First-principles data

According to LAK on r2SCAN geometries, an O atom (neighbours Zn at 1.98 Å (which has 4 O), Zn at 2.04 Å (3 O), In at 2.13 Å (4 O), In at 2.28 Å (5 O); 3.39 Å from the defect) at an O vacancy (charge +1; the missing O was bonded to 1 Ga and 2 Zn; nearest metals Ga at 1.6 Å, Zn at 1.9 Å, Ga at 3.0 Å, Zn at 3.2 Å and Ga at 3.7 Å) in a-InGaZnO4 at a low density of 5.53 g/cm³ (remark: a learned potential made the glass; this form is never the stable one in HSE06) has a net s spin on the atom (in its PAW sphere) of 0.006 electrons and a net p spin on the atom (in its PAW sphere) of 0.053 electrons.